Computed values

Si vacancy with added 3 H near the interface of HfO2/SiO2 on Si0.75Ge0.25(001) strained to Si, Si0.75Ge0.25 side, 3.1 Å from interface 1, i.e. the upper (001) face of Si0.75Ge0.25 meeting SiO2 by HSE (remark: one site in one model; the defect moves or rebonds away from this site; an unsure charge correction; not checked against measurements) → binding energy (positive if bound) relative to 3 separate atoms of interstitial H 6.6 Å into the Si0.75Ge0.25 (Fermi level at the VBM of Si0.75Ge0.25) 3.56 eV, binding energy (positive if bound) relative to 3 separate atoms of interstitial H 6.6 Å into the Si0.75Ge0.25 (Fermi level at mid-gap of Si0.75Ge0.25) 3.06 eV, binding energy (positive if bound) relative to 3 separate atoms of interstitial H 6.6 Å into the Si0.75Ge0.25 (Fermi level at the CBM of Si0.75Ge0.25) 0.38 eV